Simulation summary

formula & space group & system & theory & remark & result \\
\hline
step AlCl3* + CuI* → AlCl3I* + Cu* on θ-CuAl2(101) terminated by Al/Cu & - & - & harmonic transition-state theory on rev-vdW-DF2 & this method missed its lab check on barriers; only an estimate, as no saddle converged; further bonds break past the saddle & log10 of the forward rate constant in s⁻¹ at 200 °C, per site at unit coverages 4.2; log10 of the forward rate constant in s⁻¹ at 300 °C, per site at unit coverages 5.7; log10 of the forward rate constant in s⁻¹ at 400 °C, per site at unit coverages 6.7; log10 of the reverse rate constant in s⁻¹ at 300 °C, per site at unit coverages 11.0 \\
bare Cu(100) surface & - & band of the antisymmetric C-H stretch of CH3 bonded to Si (6 modes per cell) at the reacting site after the step SiMe3(NMe2) → SiMe3* + NMe2*, supercell cross-section 1.0 nm² & rev-vdW-DF2 & such values missed their lab check in r2SCAN+rVV10; the product may have lower forms & harmonic vibrational frequency (intensity-weighted average) 2974 cm-1 \\
α-cristobalite SiO2(101) with 4.9 single silanols per nm² & - & O atom (in C5H14OSbSeSi; bonded to C and Sb; accepting an H bond from O) of the adsorbed product of the step O-Sb(OEt)2* + Se(SiMe3)2 → O-Sb(OEt)(Se(SiMe3))* + SiMe3(OEt) (earlier: Sb(OEt)3 binds at O-H and loses OEt as EtOH), coverage 0.61 per nm² & r2SCAN on r2SCAN+rVV10 geometries & the product may have lower forms; less sure, as electrons probably drifted into a level that the hole pulls down & Bader atomic charge q(O) in the core-hole final state, hole charge counted -0.71 e; adsorbate Bader electron gain in the core-hole state (overstates charge transfer) 0.14 \\
bare InP(110) & - & etch step PF3(g) → F (on 1 In) + PF2 (on 1 P) (PF3 breaking its P-F bond), 1.47 nm² cell & RPBE//r2SCAN+rVV10 & not checked against measurements; the saddle may be that of another motion & ΔE‡ relative to the adsorbed state 0.57 eV; transition state energy with respect to the separated reactants 0.68 eV; reverse reaction barrier 0.28 eV; maximum energy climb along the reaction path, from any state to a later one 0.68 eV \\
C on N's site beside a vacancy of N in free-standing monolayer h-BN & - & - & DFT-HSE06 & such values missed their lab check & (+/0) defect level above the top of the valence band 0.57 eV; vacuum-referenced (+1/0) charge transition level -6.00 eV; (0/-) defect level above the top of the valence band 4.82 eV; vacuum-referenced (0/-1) charge transition level -1.75 eV \\
hydroxylated α-Al2O3(0001), with 15.3 bridging OH per nm² & - & band of the O-H stretch of hydrogen-bonded OH bonded to two Al and Ru (one mode per cell) at the reacting site after the step Ru(chd)(CO)3 → Ru(chd)(CO)2* + CO (chd = 1,3-cyclohexadiene), 1.4 nm² cell & r2SCAN+rVV10 & such values missed their lab check in r2SCAN+rVV10; the product may have lower forms; rough for a hydrogen-bonded group & anharmonic frequency (Morse estimate) 3251 cm-1 \\
pristine Ru(0001) & - & O atom (bonded to C and Ti, and to Ru of the surface; one of 3 alike) of intact adsorbed Ti(OiPr)4, 0.63 nm⁻² coverage & RPBE ΔSCF on r2SCAN+rVV10 geometries & its lab check passed, but had no case like this & O 1s core-level binding energy (CLBE, Fermi-level reference, aligned to one measured peak) 531.58 eV \\
indium aluminum phosphide (InAlP2) & P-4m2, tetragonal & Mo interstitial & DD-RSH-CAM & a lower state may be missing; a charge may not be stable; this method missed its lab check & highest stable charge state 3 e \\
bare tetragonal SrTiO3(001), TiO2-ended & - & ordered monolayer of the carboxylic acid C7H6O2 (R-COOH → RCOO* + H*, R = phenyl, H* on a surface anion), areal density 3.3 nm⁻², 1-molecule supercell & rev-vdW-DF2 & not checked against measurements & reaction energy per molecule relative to the uncoated surface and gas-phase molecules (negative = favorable) -2.45 eV; reaction energy per unit area relative to the uncoated surface and gas-phase molecules (negative = favorable) -8.1 eV/nm² \\
Ge & Fd-3m, cubic & ordered substitutional alloy with Bi occupying 1/16 of the Ge sites, neutral Ge15Bi supercell, space group F-43m, uniaxial tension along [111], all other stress components relaxed & DFT-r2SCAN & - & transverse strain perpendicular to the loading direction and to [1-10] at 11.9% tensile strain -1.9 % \\
the reaction Al(C2H5)Cl* → Al(C2H5)* + Cl* on Al-terminated Ni2Al3(10-11) & - & - & rev-vdW-DF2 & this method puts whole depositions too far uphill & reaction energy for separately adsorbed reactants and products -0.45 eV \\
adsorbate-free anatase TiO2(101) & - & ordered monolayer of the carboxylic acid C7HF5O2 (R-COOH → RCOO* + H*, R = pentafluorophenyl, H* on a surface anion), areal density 2.07 nm⁻², 2-molecule supercell & r2SCAN+rVV10 on rev-vdW-DF2 geometries & not checked against measurements & reaction energy per molecule relative to the uncoated surface and gas-phase molecules (negative = favorable) -1.90 eV \\